First-principles data

1. Mg2Rh in Pnma, #62: DFT-r2SCAN average atomic basin volume of magnesium from Bader analysis 6.2 Å3, average atomic basin volume of rhodium from Bader analysis 37.0 Å3
2. Ag4In3 in I4/mmm: DFT-r2SCAN average atomic basin volume of silver from Bader analysis 19.5 Å3, average atomic basin volume of indium from Bader analysis 20.7 Å3